Within AM05, a neutral Y vacancy (7-fold site) in Y2CuSe in P21/m (32-atom cell, from the pure elements) (remark: doubtful: it includes the strain energy of another functional's geometry) is found to have a formation energy of 3.37 eV. Within OFR2, a neutral vacancy on the Se sublattice (V_Se) (next to 2 Cr, 1 Cu and 1 Sb) in rhombohedral Cr₃Cu₂SbSe₈ in R-3m (relative to the pure elements, supercell of 28 atoms) (remark: doubtful: it includes the strain energy of another functional's geometry) is found to have a formation energy of 2.05 eV.